{"formula": "CrTiVTe4", "sg": "Cm", "xc": "DFT-r2SCAN", "average volume of chromium atoms by Bader partitioning [Å³]": 12.8, "average volume of titanium atoms by Bader partitioning [Å³]": 11.8, "average volume of vanadium atoms by Bader partitioning [Å³]": 12.7, "average volume of tellurium atoms by Bader partitioning [Å³]": 35.0}
{"formula": "NiPdAuZn", "sg": "F-43m", "xc": "DFT-r2SCAN", "average volume of nickel atoms by Bader partitioning [Å³]": 11.1, "average volume of palladium atoms by Bader partitioning [Å³]": 15.9, "average volume of gold atoms by Bader partitioning [Å³]": 18.3, "average volume of zinc atoms by Bader partitioning [Å³]": 10.6}
{"formula": "V2ZnC", "sg": "R3m", "xc": "DFT-r2SCAN", "average volume of vanadium atoms by Bader partitioning [Å³]": 10.0, "average volume of zinc atoms by Bader partitioning [Å³]": 16.9, "average volume of carbon atoms by Bader partitioning [Å³]": 10.4}
{"formula": "Ca5Au6Si4", "sg": "Cm, no. 8", "xc": "DFT-r2SCAN", "average volume of calcium atoms by Bader partitioning [Å³]": 13.2, "average volume of gold atoms by Bader partitioning [Å³]": 27.3, "average volume of silicon atoms by Bader partitioning [Å³]": 19.5}
{"formula": "BaCoNbO5", "sg": "C2/c, no. 15", "xc": "r2SCAN+U", "average volume of barium atoms by Bader partitioning [Å³]": 23.2, "average volume of cobalt atoms by Bader partitioning [Å³]": 10.2, "average volume of niobium atoms by Bader partitioning [Å³]": 9.0, "average volume of oxygen atoms by Bader partitioning [Å³]": 14.6}
{"formula": "Cs3Pb2PaS6", "sg": "C2/m", "xc": "r2SCAN+rVV10", "average volume of cesium atoms by Bader partitioning [Å³]": 36.8, "average volume of lead atoms by Bader partitioning [Å³]": 25.6, "average volume of protactinium atoms by Bader partitioning [Å³]": 19.0, "average volume of sulfur atoms by Bader partitioning [Å³]": 31.8}
{"formula": "Ti5Ru", "sg": "P63/mmc, no. 194", "xc": "DFT-r2SCAN", "average volume of titanium atoms by Bader partitioning [Å³]": 14.7, "average volume of ruthenium atoms by Bader partitioning [Å³]": 27.0}
{"formula": "Ti4Ni3Pd2", "sg": "C2/m, no. 12", "xc": "DFT-r2SCAN", "average volume of titanium atoms by Bader partitioning [Å³]": 10.3, "average volume of nickel atoms by Bader partitioning [Å³]": 15.0, "average volume of palladium atoms by Bader partitioning [Å³]": 19.2}
{"formula": "Cu3As", "sg": "Pmmn, no. 59", "xc": "DFT-r2SCAN", "average volume of copper atoms by Bader partitioning [Å³]": 11.4, "average volume of arsenic atoms by Bader partitioning [Å³]": 17.1}
{"formula": "Y7S8", "sg": "Fm-3m, no. 225", "xc": "DFT-r2SCAN", "average volume of yttrium atoms by Bader partitioning [Å³]": 15.0, "average volume of sulfur atoms by Bader partitioning [Å³]": 28.8}
{"formula": "NpTe2Br2", "sg": "C2/m, no. 12", "xc": "r2SCAN+rVV10", "average volume of neptunium atoms by Bader partitioning [Å³]": 21.0, "average volume of tellurium atoms by Bader partitioning [Å³]": 39.7, "average volume of bromine atoms by Bader partitioning [Å³]": 35.8}
{"formula": "RbCu2I3", "sg": "Pnma, no. 62", "xc": "r2SCAN+rVV10", "average volume of rubidium atoms by Bader partitioning [Å³]": 29.5, "average volume of copper atoms by Bader partitioning [Å³]": 14.8, "average volume of iodine atoms by Bader partitioning [Å³]": 46.0}